Calculated properties

With r2SCAN meta-GGA, we obtain for RbSbO2 (C2/c) a VRH shear modulus G of 15.45 GPa, a Young's modulus E in the Hill approximation of 39.15 GPa, a polycrystalline Poisson's ratio ν (Hill average) of 0.267, an aggregate compressional wave velocity V_P of 3.208 km/s and a speed of sound (shear waves, polycrystal) of 1.810 km/s.
Calculations on iron monosilicide (Pm-3m) (P = 12 GPa) with HSE03 (remark: doubtful: the average over energy may be far from the value at the Fermi level itself, and can even change the other way) yield a density of states within about 0.2 eV of the Fermi energy of 0.126 states/eV per atom.